Calculated properties

crystal & symmetry & system & theory & remark & result \\
\hline
magnesium beryllium carbide MgBe$_7$C$_4$ & P-43m, #215 & - & SG4 & - & m$_h$* (harmonic average over directions) 0.347 m_0; polycrystalline shear modulus in the Voigt-Reuss-Hill approximation 147.6 GPa; Young's modulus E in the Hill approximation 349.6 GPa; highest Γ-point phonon frequency of the simulation cell 888.2 1/cm; Mg$_2$C–Be$_2$C mixing energy (Fm-3m endmembers as reference) 176.4 meV atom⁻¹; ν$_{VRH}$ 0.184 \\
Ir$_2$CoNiAl$_4$ intermetallic & P4/mmm, #123 & neutral O at an interstitial site, 32-atom cell, chemical potentials of the pure elements & r2SCAN meta-GGA & - & ΔE$_f$ -1.33 eV \\
BaCaCdAsBi & Cmc21 & (010) surface, 9.3 Å film & HSE06 hybrid DFT & - & theoretical bandgap 0.47 eV \\
Cu$_3$Si (tricopper silicide) & C2/m, #12 & neutral C at an interstitial site, supercell of 32 atoms, under copper-rich conditions & HSE06 hybrid DFT & doubtful: it includes the strain energy of another functional's geometry & ΔE$_f$ 2.98 eV \\
zirconium titanium nitride Zr$_2$Ti$_2$N$_3$ & C2/m, #12 & (001) surface plane, 10.2 Å thick film & r2SCAN meta-GGA & - & E$_{vac}$ − E$_F$ 3.56 eV \\
manganese zinc carbide Mn$_2$ZnC & R3m, #160 & - & MACE-MPA-0 (machine-learned potential) & - & lowest optical-branch frequency at the BZ center (negative for an imaginary mode) 106.2 1/cm \\
palladium nickel silicide PdNi$_2$Si$_3$ & P4mm, #99 & Sb-on-Si substitution (site 1 of 6), site fraction 1/24 & r²SCAN+SOC & doubtful: it includes the strain energy of another functional's geometry & substitutional energy 2.00 eV \\
beryllium mercury zinc sulfide BeHgZnS$_3$ & Imm2, #44 & P-on-S substitution (next to 2 Be), site fraction 1/15 & HSE06 hybrid DFT & - & a 3.765 Å; lattice constant b 3.711 Å; c-axis length 16.86 Å; average distance from the dopant site to its 2 nearest neighbors 2.187 Å; relative change in mean atomic volume -0.007 % \\
Sc$_3$Rh$_2$PdGa$_3$ intermetallic & P-62m, #189 & (10-10) surface plane, 12.4 Å thick film & PET-OMat-S (machine-learned potential) & - & γ$_{surf}$ 1.52 J m⁻² \\
BS2 & P21/c & Si substituting for B (site 1 of 2), 1 in 16 & PBE0 & - & theoretical max. energy gap near E$_F$ 1.868 eV; theoretical gap between the highest occupied and lowest unoccupied levels 1.642 eV; total spin moment per cell 1 μ_B; highest spin moment of any atom 0.147 μ_B \\
Ga7AlP6As2 & Cmm2 & - & r²SCAN0 & - & theoretical max. energy gap near E$_F$ 2.878 eV; theoretical gap between the highest occupied and lowest unoccupied levels 2.878 eV \\
Na2PdH4 & I4/mmm & (100) surface, 13.1 Å film & mTASK & - & IP 5.67 eV \\
titanium carbide Ti$_6$C$_5$ & C2/m, #12 & (110) surface plane, 13.1 Å thick film & DFT-LDA & - & E$_{vac}$ − E$_F$ 3.00 eV \\
Hf$_2$Zr$_2$Al$_3$ intermetallic & P6/mmm, #191 & Ta-on-Zr substitution, site fraction 1/12 & MS-B86bl & - & density of states N(E) averaged over approximately E$_F$ ± 0.4 eV 0.561 states/eV per atom \\
potassium tantalum tin oxide K$_2$TaSnO$_6$ & Fm-3m, #225 & neutral antisite Sn on the K sublattice, 30 atoms/cell & DFT (PBEsol) & - & density of states N(E) averaged over approximately E$_F$ ± 0.4 eV 0.004 states/eV per atom \\
Fe$_3$Co$_5$ intermetallic & P4mm, #99 & Ru-on-Co substitution (site 1 of 5), site fraction 1/20 & r2SCAN meta-GGA & - & a 2.826 Å; c-axis length 11.42 Å; average distance from the dopant site to its 8 nearest neighbors 2.502 Å; relative change in mean atomic volume 1.080 % \\
MnFe$_2$Ni$_3$ intermetallic & Amm2, #38 & (010) surface plane, 6.9 Å thick film & DFT-LDA & - & theoretical bandgap 0.00 eV \\
L12 FePd$_3$ & - & Mo-on-Fe substitution, site fraction 1/8 & MS-PBEl & doubtful: it includes the strain energy of another functional's geometry & substitutional energy 0.26 eV \\
hafnium germanide Hf$_2$Ge & I4/mcm, #140 & Cd-on-Ge substitution, site fraction 1/8 & DFT (PBEsol) & - & substitutional energy 2.78 eV \\
chalcopyrite CuBSe$_2$ & - & Pd-on-Cu substitution, 25% Pd doping & r2SCAN meta-GGA & - & a 5.388 Å; c-axis length 9.474 Å; average distance from the dopant site to its 4 nearest neighbors 2.459 Å; relative change in mean atomic volume 1.748 % \\
Fe$_4$Pt$_5$Pd intermetallic & P4/mmm, #123 & - & PET-OMat-S (machine-learned potential) & - & enthalpy of formation -0.22 eV per atom \\
sodium bismuth zirconium oxide NaBiZr$_2$O$_6$ & R3, #146 & N-on-O substitution (4-fold site), site fraction 1/18 & DFT-LDA & doubtful & theoretical max. energy gap near E$_F$ 2.478 eV \\
Pd2InSb & P-6m2 & - & rMS-RPBEl & - & density of states N(E) averaged over approximately E$_F$ ± 0.4 eV 0.457 states/eV per atom \\
Hf$_6$Zr$_2$C$_4$N & C2/m, #12 & - & PET-MAD-S 1.6 (machine-learned potential) & - & volume per atom 15.2 Å³/atom \\